MgZn2O3 (space group No. 164), (11-20)-oriented surface, 9.0 Å thick film by HSE -> electron affinity 3.51 eV